VGeSi in Fdd2, -0.75% uniaxial strain along [100] | LDA (VWN) | density of states within about 0.2 eV of the Fermi energy 0.577 states/eV per atom
AlBNSb in P3m1, on the lattice of AlBNAs | optB88-vdW | density of states within about 0.2 eV of the Fermi energy 0.294 states/eV per atom
MoPAs in Cm, +2.4% uniaxial strain along [100] | r²SCAN | density of states within about 0.2 eV of the Fermi energy 0.280 states/eV per atom | energy relative to the unstrained structure 8.501 meV per atom | uniaxial stress σ (positive in tension) 7.044 GPa
NiCuZn2 in Pmmm, -2.4% biaxial strain in the (010) plane | vdW-DF-cx | density of states within about 0.2 eV of the Fermi energy 0.394 states/eV per atom | average Fermi velocity 6.672 10⁵ m/s | energy relative to the unstrained structure 1.793 meV per atom | mean in-plane normal stress in the tension-positive convention -1.144 GPa